Computed values

With GGA-PBEsol, we obtain for neutral arsenic on the gallium site (AsGa) in GaAlAsSb (space group #115) (32-atom host supercell, chemical potentials taken from the elemental phases) an energy of formation of 1.54 eV.

Calculations on neutral copper on the iridium site (CuIr) in Mg-Sc-Ir-Cu compound MgSc₄Ir₂Cu (space group #166) (32-atom host supercell, chemical potentials taken from the elemental phases) with r²SCAN yield an energy of formation of 1.96 eV.

With HSE, we obtain for a neutral H interstitial in HfPdSn (space group P63mc) (36-atom cell, from the pure elements) (remark: doubtful: it includes the strain energy of another functional's geometry) an energy of formation of 0.82 eV.

Calculations on a neutral missing rubidium atom (VRb) in Rb₂AsOF₅ (space group #107) (36-atom host supercell, chemical potentials taken from the elemental phases) with GGA-PBEsol yield an energy of formation of 5.30 eV.

With HSE, we obtain for neutral vanadium on the niobium site in Nb-V-Mo compound Nb₂V₅Mo₅ (space group #12) (36-atom host supercell, chemical potentials taken from the elemental phases) (remark: doubtful: it includes the strain energy of another functional's geometry) an energy of formation of -0.01 eV.

With WC, we obtain for neutral gallium on the indium site (GaIn) in InGa₃P₂As₂ (space group #115) (32-atom host supercell, chemical potentials taken from the elemental phases) (remark: doubtful: it includes the strain energy of another functional's geometry) an energy of formation of -0.36 eV.

With HSE, we obtain for a neutral Ru-on-Pt antisite in RuPt (space group P4/nmm) (36-atom cell, Ru-rich) (remark: doubtful: it includes the strain energy of another functional's geometry) an energy of formation of 0.45 eV.

With PET-OMat-S (machine-learned potential), we obtain for a neutral missing hydrogen atom (VH) (2-fold site) in Rb₂CrH₅ (rubidium chromium hydride) (space group #123) (32-atom host supercell, chemical potentials taken from the elemental phases) (remark: not the ground state) an energy of formation of 0.85 eV.

Calculations on a neutral missing antimony atom (VSb) in Ti₅In₂Sb (titanium indium antimonide) (space group #139) (32-atom host supercell, chemical potentials taken from the elemental phases) with GGA-PBEsol yield an energy of formation of 4.95 eV.

Calculations on neutral phosphorus on the indium site (PIn) (site 1 of 2) in In₂Ga₂Al₃P₇ (indium gallium aluminum phosphide) (space group #1) (28-atom host supercell, chemical potentials taken from the elemental phases) with GGA-PBEsol yield an energy of formation of 2.07 eV.

Calculations on a neutral missing cadmium atom (VCd) (site 1 of 3) in MgCd₆ZnSe₈ (magnesium cadmium zinc selenide) (space group #111) (32-atom host supercell, chemical potentials taken from the elemental phases) with r2SCAN+D4 yield an energy of formation of 4.01 eV.

Calculations on neutral arsenic on the chromium site (AsCr) in CrAsTe (space group #198) (24-atom host supercell, chemical potentials taken from the elemental phases) with r²SCAN yield an energy of formation of 1.61 eV.

Calculations on a neutral missing bromine atom (VBr) in Ag₃BrI₂ (space group #8) (30-atom host supercell, chemical potentials taken from the elemental phases) with mBEEF (remark: doubtful: it includes the strain energy of another functional's geometry) yield an energy of formation of 2.71 eV.

Calculations on a neutral missing gallium atom (VGa) in Ga₂Te₃ (gallium(III) telluride) (space group #8) (supercell size: 35 atoms, chemical potential limit: Te-rich) with HSE (remark: doubtful: it includes the strain energy of another functional's geometry) yield an energy of formation of 0.94 eV.

With GGA-PBEsol, we obtain for neutral sulfur on the phosphorus site (SP) in RbPS₃ (space group #71) (40-atom host supercell, chemical potentials taken from the elemental phases) an energy of formation of 2.59 eV.

With GGA-PBEsol, we obtain for a neutral Ga vacancy (site 3 of 6) in Ga8As5Sb3 (space group Pmm2) (32-atom cell, from the pure elements) an energy of formation of 2.68 eV.

With HSE, we obtain for a neutral missing calcium atom (VCa) (4-fold site) in Sr-Ca-Zn compound Sr₂Ca₃Zn₂ (space group #2) (35-atom host supercell, chemical potentials taken from the elemental phases) (remark: doubtful: it includes the strain energy of another functional's geometry) an energy of formation of 1.08 eV.

With rev-vdW-DF2, we obtain for a neutral Al-on-Y antisite (6-fold site) in Y3Al2 (space group P4/mbm) (30-atom cell, Y-rich) (remark: doubtful: it includes the strain energy of another functional's geometry) an energy of formation of 2.18 eV.

With PET-OMat-S (machine-learned potential), we obtain for a neutral missing palladium atom (VPd) (site 5 of 5) in Zr-Pd-Au compound ZrPd₁₄Au (space group #123) (32-atom host supercell, chemical potentials taken from the elemental phases) an energy of formation of 1.25 eV.

Calculations on a neutral missing tellurium atom (VTe) in Zr₂SnSiTe₂ (space group #115) (24-atom host supercell, chemical potentials taken from the elemental phases) with PET-OMat-S (machine-learned potential) yield an energy of formation of 2.76 eV.

With GGA-PBEsol, we obtain for a neutral native phosphorus interstitial (Pᵢ) in K₂NaInP₂ (potassium sodium indium phosphide) (space group #15) (24-atom host supercell, chemical potentials taken from the elemental phases) an energy of formation of 1.01 eV.

Calculations on a neutral I vacancy (site 1 of 4) in Li2MnI5 (space group Cm) (32-atom cell, from the pure elements) with HSE (remark: doubtful: it includes the strain energy of another functional's geometry) yield an energy of formation of 0.16 eV.

Calculations on neutral lithium in an interstitial position (Liᵢ) in Ga₂Al₄AsSb₅ (space group #25) (24-atom host supercell, chemical potentials taken from the elemental phases) with r²SCAN yield an energy of formation of 0.30 eV.

With r²SCAN, we obtain for a neutral missing chromium atom (VCr) in Hf-Cr-Mn compound Hf₂CrMn₃ (space group #166) (24-atom host supercell, chemical potentials taken from the elemental phases) (remark: doubtful: it includes the strain energy of another functional's geometry) an energy of formation of 3.00 eV.

With PET-OMat-S (machine-learned potential), we obtain for a neutral Al interstitial in MnCo2Al4 (space group R-3m) (42-atom cell, from the pure elements) an energy of formation of 0.82 eV.

Calculations on neutral fluorine in an interstitial position (Fᵢ) in Cd₃HgZn₃S₇ (cadmium mercury zinc sulfide) (space group #160) (42-atom host supercell, chemical potentials taken from the elemental phases) with r²SCAN yield an energy of formation of -1.83 eV.

Calculations on a neutral native rhodium interstitial (Rhᵢ) in Zr-Rh-Al compound ZrRhAl₅ (space group #123) (28-atom host supercell, chemical potentials taken from the elemental phases) with GGA-PBEsol yield an energy of formation of -1.40 eV.

With GGA-PBEsol, we obtain for a neutral missing thallium atom (VTl) (5-fold site) in Tl₄ZrTe₄ (thallium zirconium telluride) (space group #12) (27-atom host supercell, chemical potentials taken from the elemental phases) an energy of formation of 0.86 eV.

With PET-OMat-S (machine-learned potential), we obtain for neutral manganese on the hafnium site (MnHf) in ordered Hf₀.₅Ti₀.₅Mn₂ (space group #216) (24-atom host supercell, chemical potentials taken from the elemental phases) an energy of formation of 1.18 eV.

Calculations on a neutral Ru-on-Ni antisite in RuNi4Al5 (space group P4/m) (30-atom cell, from the pure elements) with GGA-PBEsol yield an energy of formation of -0.01 eV.

With r²SCAN, we obtain for a neutral Ag vacancy (13-fold site) in TiAg2Cu3Al4 (space group Cm) (30-atom cell, from the pure elements) (remark: doubtful: it includes the strain energy of another functional's geometry) an energy of formation of 0.32 eV.

Calculations on a neutral native selenium interstitial (Seᵢ) in ScZrPSe (space group #160) (52-atom host supercell, chemical potentials taken from the elemental phases) with r2SCAN+D3(BJ) yield an energy of formation of 2.95 eV.